DFT results

compound, system, theory, remark, indium-115 quadrupolar coupling C_Q [MHz]
amorphous InGaZnO4 quenched at 270 K/ps, "In atom (bonded to 4 O and 1 H; to 5 O without the defect; 1.94 Å from the defect) at an O vacancy holding one H (charge +1; as H on metal; the missing O was bonded to 2 In and 1 Ga; nearest metals Ga at 1.5 Å, In at 2.2 Å, In at 2.7 Å, Ga at 3.5 Å and Ga at 3.6 Å)", LAK on r2SCAN geometries, "such values missed their lab check, which had only other elements; a learned potential made the glass", -120